Calculated properties

formula, space group, theory, magnetic moment per atom [μB per atom]
trigonal Ta2Nb5C3Te8, P-3m1, PBE, 0.00
KInSn2, Cmcm, r2SCAN, 0.00
hexagonal Gd6MnBi2, P-62m, r2SCAN, 4.90
cubic Pd7Sb, Fm-3m, r2SCAN, 0.00
cubic NbRh3Be, Pm-3m, r2SCAN, 0.00
BaGaGe, P-6m2, r2SCAN, 0.00
orthorhombic CoNi2B3, Cmcm, r2SCAN, 0.00
hexagonal sodium chloride (NaCl), P6_3/mmc, PBE, 0.00